Calculated properties

compound, space group, system, theory, remark, result
WMoRu2, P4/mmm, -, DFT (LDA), -, density of states within about 0.2 eV of the Fermi level 0.972 states/eV per atom; mean Fermi velocity 5.445 10⁵ m/s
orthorhombic RuIrNi2Al4, Pmm2, +1.5% biaxial strain in the (001) plane, DFT (PBEsol), "doubtful: the k-mesh, or the interpolation on it, may be too coarse", density of states within about 0.2 eV of the Fermi level 0.437 states/eV per atom
orthorhombic Au2Cu3NiGa2, Amm2, -, MS-PBEl, -, density of states within about 0.2 eV of the Fermi level 0.354 states/eV per atom
trigonal CrVZrN3, P3m1, +0.75% biaxial strain in the (0001) plane, DFT (r2SCAN), -, density of states within about 0.2 eV of the Fermi level 0.420 states/eV per atom; spin polarisation near the Fermi level 50.30 %; largest spin moment on one atom 2.570 μB
trigonal Sr2CuH6, P-3m1, -, DFT (PBEsol), -, density of states within about 0.2 eV of the Fermi level 0.194 states/eV per atom; shear modulus (Hill average) 35.33 GPa; Young's modulus (Hill average) 87.07 GPa; elastic constant C11 111.1 GPa; elastic constant C12 41.06 GPa; elastic constant C13 24.32 GPa
orthorhombic Zr3CdC, Cmcm, -, DFT (PBEsol), -, density of states within about 0.2 eV of the Fermi level 0.750 states/eV per atom
monoclinic PtMoS4, C2/m, -, DFT (LDA), -, density of states within about 0.2 eV of the Fermi level 0.522 states/eV per atom
cubic Rb2TaBr6, Fm-3m, on the lattice of Cs2TaBr6, DFT (PBEsol), -, density of states within about 0.2 eV of the Fermi level 0.993 states/eV per atom; shear modulus (Hill average) 5.21 GPa; Young's modulus (Hill average) 13.00 GPa; elastic constant C11 13.78 GPa; elastic constant C12 6.00 GPa; elastic constant C44 6.34 GPa